Simulation summary

* gas-phase reaction ReCp(CO)2(CNMe) → ReCp(CO)2 + CNMe, CNMe: methyl isocyanide: PBE0-D3(BJ) Re-C bond distance to the departing ligand in the reactant complex 1.951 Å, total Wiberg-Mayer bond index to the leaving ligand 0.98, inverse compliance constant of the breaking bond 333 N/m, Bader fragment charge of the leaving ligand before dissociation -0.14 e, D$_e$ to unrelaxed fragments 325 kJ mol⁻¹
* bare TiN(100), bis(ethylcyclopentadienyl)ruthenium adsorbed on a full inhibitor layer of butylphosphonic acid (bound by BuPO3H2 → PC4H10O3* + ½ H2; 5.6 per nm²), 1.78 nm² cell: optB88-vdW//r2SCAN+rVV10 (remark: not checked against measurements; its electronic state is in doubt) molecular adsorption energy, E(surface + molecule) − E(surface) − E(molecule) -0.60 eV
* bare Cu(111), reaction Hf(NMe2)4 → Hf(NMe2)3* + NMe2* (Hf(NMe2)4 = tetrakis(dimethylamido)hafnium) at a full inhibitor layer of butylamine (bound by BuNH2 → C4H10N* + ½ H2; 6.1 per nm²), 1.48 nm² cell: optB88-vdW//r2SCAN+rVV10 (remark: not checked against measurements; a surface atom is drawn up, over an unknown barrier; from a constrained structure, not a true saddle; its electronic state is in doubt) transition-state energy relative to the separated reactants 2.90 eV, ΔE‡ (from the adsorbed state) 3.55 eV
* wurtzite GaN with 8.33% Mg and 8.33% Hf on the cation sublattice, film orientation (0001), -2% biaxial strain, Ga$_{40}$Mg$_4$Hf$_4$N$_{48}$ simulation cell, one quasi-random structure: r2SCAN+rVV10 mean basal-plane Born effective charge of Ga (⊥ c) 2.63 e, Z*$_{33}$(Ga), mean, with axis 3 along c 2.78 e, mean basal-plane Born effective charge of Mg (⊥ c) 1.86 e, Z*$_{33}$(Mg), mean, with axis 3 along c 2.05 e, mean basal-plane Born effective charge of Hf (⊥ c) 3.55 e, Z*$_{33}$(Hf), mean, with axis 3 along c 3.87 e
* Si(111), with one H on each top Si atom, etch step (*Si)SiCl3 + H(g) → *Si• + SiHCl3(g) (H• breaking the last Si-Si back bond), 1.15 nm² cell: HSE06-D3(BJ)//r2SCAN+rVV10 with a ωB97M-V cluster correction (remark: r2SCAN+rVV10 missed its lab check on barriers; no saddle was found; semilocal DFT tends to lower or remove radicals' barriers) overall activation barrier including product desorption (maximum energy increase from any state to a subsequent one) 0.40 eV
* SiO2 on Si(001), Si dangling bond (backed by three Si, a model of the Pb1 centre) with B in place of the Si near the interface, 0.7 Å into the Si from interface 2: HSE06 hybrid DFT (remark: one site in one model; this method missed its lab check) isotropic 11B hyperfine parameter at the most spin-polarized atom in charge state -1 49.4 MHz
* dehydrated amorphous SiO$_2$ with 1.4 free OH groups per nm² and strained, exposed Si atoms, reaction PH3 → PH2* + H* (opening one of the surface's Si-O bonds), A = 1.45 nm², P = 10 Pa: transition-state theory on r2SCAN+rVV10 (remark: this method missed its lab check on sticking probabilities; one patch of a glass that a learned potential made; the product can fall back, so it assumes a further step that takes 1 s; the slab has a lower form; with estimated vibrations) log10(net TOF / s⁻¹) at 150 °C, without competing reactions -4.9, log10(net TOF / s⁻¹) at 250 °C, without competing reactions -6.0, log10(net TOF / s⁻¹) at 350 °C, without competing reactions -6.8, log10(net TOF / s⁻¹) at 450 °C, without competing reactions -7.4
* (0001) face of beta-Si$_3$N$_4$ carrying 6.0 NH$_2$ and 6.0 NH groups per square nanometer, etch step (*N)2(*NH)ZrF + H2O(g) → (*N)2ZrF(OH)···*NH2 (H2O adding across the Zr-N back bond (to *NH); Zr in place of the reacting Si atom; the site also has a dative bond to *NH), periodic slab with a lateral area of 1.50 nm²: RPBE//r2SCAN+rVV10 (remark: not checked against measurements) energy of adsorption before reaction (negative = favourable) -0.01 eV, product energy relative to the separated reactants -0.36 eV
* amorphous HfO$_2$ surface with an OH density of 6.7 nm⁻², reaction C6H15OSi* + H* → C6H16OSi at a full inhibitor layer of butyl(dimethylamino)dimethylsilane (bound by SiMe2(nBu)(NMe2) + H* → SiC6H15* + C2H7N; 2.5 per nm²), lateral cell area: 1.19 nm²: HSE06-D3(BJ)//r2SCAN+rVV10 (remark: r2SCAN+rVV10 missed its lab check on layers' densities and losses; one patch of a glass that a learned potential made) ΔE$_r$ (products adsorbed on the surface) 0.29 eV
* SiHMe3 adsorbed on fluorinated α-Al2O3(0001), with 15.3 bridging F per nm², coverage 0.73 per nm², intact: rev-vdW-DF2//r2SCAN+rVV10 (remark: not checked against measurements) E$_{ad}$ (negative values indicate attraction to the surface) -0.25 eV
* InGaZnO$_4$ in the amorphous phase, Ga atom (bonded to 5 O at 1.88 to 1.96 Å), undefected host, quenched structure no. 1: LAK on r2SCAN geometries (remark: such values missed their lab check; a learned potential made the glass) NQCC C_Q for Ga-71 19.8 MHz
* Ru (0001), bare, reaction Hf(NMe2)4 → Hf(NMe2)3* + NMe2* (Hf(NMe2)4 = tetrakis(dimethylamido)hafnium) at a full inhibitor layer of trimethylamine (bound by NMe3 → C3H8N* + ½ H2; 3.2 per nm²), less one molecule per cell,, lateral cell area: 1.57 nm²: rev-vdW-DF2//r2SCAN+rVV10 (remark: not checked against measurements; from a constrained structure, not a true saddle; the inhibitors move aside, over an unknown barrier) transition-state energy relative to the separated reactants -0.01 eV, ΔE‡ (from the adsorbed state) 0.85 eV, change in transition-state energy on inhibition, inhibited minus uninhibited, most favourable site on each surface 2.55 eV
* Mo (110), bare, reaction SiH2(NEt2)2 → SiH(NEt2)2* + H* (SiH2(NEt2)2 = bis(diethylamino)silane) at a full inhibitor layer of aniline (bound by aniline → C6H6N* + ½ H2; 2.6 per nm²), lateral cell area: 1.54 nm²: r2SCAN+rVV10 (remark: not checked against measurements; a product has no bond to the surface, and might desorb) ΔE$_{rxn}$ (separated reactants → adsorbed products) 0.60 eV
* gas-phase reaction Ag(NEt2) → AgH + EtN=CHMe: r2SCAN-D4//PBE0-D3(BJ) (remark: not checked against measurements) ΔH‡_298K for a single step 150.2 kJ mol⁻¹
* freestanding (011)-oriented ZrO$_2$ thin film 8 cation layers thick, cut from the ferroelectric orthorhombic Pca2_1 phase, polar along c, each face carrying 3 × 2 F in place of 3 O per 38 Å²: r2SCAN+rVV10 (remark: the same calculation in HSE06 missed its lab check; the k-mesh can miss a band edge) bulk-based ionization potential (IP) of the positive polar face 8.17 eV, bulk-referenced ionization potential of the negatively polarized surface 9.90 eV
* anatase TiO$_2$ supercell of 8 formula units with 2 Ti replaced by Ga and 2 Li added interstitially, lowest-energy arrangement identified, zero stress, space group P$\bar{1}$, ideal anatase setting with a ≤ b, monodomain, clamped (constant-strain) response at 0 K: DFT-LDA (remark: the same calculation in r2SCAN+rVV10 missed its lab check) mean static relative permittivity 42.9, zero-frequency relative permittivity along a 63.0, static dielectric constant along b 41.9, static dielectric constant along c 23.8
* CaPt$_5$ (P6/mmm), single-crystalline, specularity parameter p = 0, average over crystal orientations: PBEsol + a Boltzmann size-effect model (remark: not checked against measurements; its bulk resistivity comes from a calculation that missed its lab check) electrical resistivity at T = 295 K for a square cross-section interconnect line with 5 nm width 42.0 micro-ohm cm, electrical resistivity at T = 295 K for a square cross-section interconnect line with 10 nm width 29.3 micro-ohm cm, electrical resistivity at T = 295 K for a square cross-section interconnect line with 20 nm width 22.9 micro-ohm cm, electrical resistivity at T = 295 K for a square cross-section interconnect line with 50 nm width 19.3 micro-ohm cm
* hydroxylated anatase-phase TiO$_2$ (001), terminal OH site density 4.7 per nm², reaction O-H* + MoO2Cl2 → O-MoO2Cl* + HCl (first ligand exchange), 1.28 nm² slab cell: rev-vdW-DF2//r2SCAN+rVV10 (remark: not checked against measurements; a more strongly bound state lies off this path) ΔE$_{ads}$ before reaction (negative if bound) -0.75 eV
* removal of the CH$_3$C(O)CC(CH$_3$)O ligand from adsorbed Ir(CH$_3$C(O)CC(CH$_3$)O) on Ir(111) to form Ir* + CH$_3$C(O)CC(CH$_3$)O*: harmonic transition-state theory on optB88-vdW//rev-vdW-DF2 (remark: the same calculation in rev-vdW-DF2 missed its lab check on barriers) log10 of the rate constant of the forward reaction in s⁻¹ at 200 °C 4.8, log10 of the rate constant of the forward reaction in s⁻¹ at 300 °C 6.3, log10 of the rate constant of the forward reaction in s⁻¹ at 400 °C 7.4, log10 k$_b$ (s⁻¹ per site, unit coverages) at 300 °C 8.1
* solid Ti(C14H19)Cl3 (C14H19 has SMILES CC1=C(C)C(C)c2c1c(C)[c-](C)c2C), molecular crystal structure, sp. gr. P212121, primitive cell containing 4 f.u.: rev-vdW-DF2 mean distance between bonded titanium and chlorine atoms 2.254 Å, mean distance between bonded titanium and carbon atoms 2.357 Å, minimum intermolecular C–H distance 2.70 Å, shortest intermolecular hydrogen–hydrogen contact distance 2.17 Å, minimum intermolecular Cl–H distance 2.87 Å, minimum intermolecular Ti–C distance 4.37 Å
* reaction Ta(N(CH3)2)2N* → Ta(N(CH3)2)N* + N(CH3)2* on N-terminated ε-TaN(10-11): r2SCAN+rVV10//rev-vdW-DF2 (remark: the same calculation in rev-vdW-DF2 missed its lab check) reaction barrier measured from the adsorbed reactant 1.14 eV
* initially bare CoSi2(111), ending in a Si-Co-Si trilayer, after adsorbing 8.2 F per nm², removal of one surface atom as SiF4(g), lateral cell area of 1.10 nm²: RPBE//r2SCAN+rVV10 (remark: not checked against measurements; an upper bound) removal energy of the most easily removed site found, with surface species providing any ligands 1.58 eV
* amorphous gallium zinc oxide with an atomic Ga:Zn ratio of 1:2, Ga atom (bonded to 4 O; 3.97 Å from the defect) at an O vacancy (charge +2; the missing O was bonded to 4 Zn; nearest metals Zn at 2.2 Å, Zn at 2.6 Å, Zn at 3.0 Å, Ga at 3.1 Å and Zn at 3.2 Å): LAK on r2SCAN geometries (remark: such values missed their lab check; a learned potential made the glass) NQCC C_Q for Ga-71 10.3 MHz
* perovskite BaTiO3 with 5 Zr for Ti in 8 formula units, one quasi-random cell, stress-free, space group Amm2, pseudocubic axes a ≤ b ≤ c: r2SCAN+rVV10 (remark: not checked against measurements; functionals give different space groups; includes local shifts around the defects) mean polar off-centring of titanium along the a axis 0.000 Å, average Ti polar off-centering along b 0.118 Å, c component of the average Ti polar displacement 0.118 Å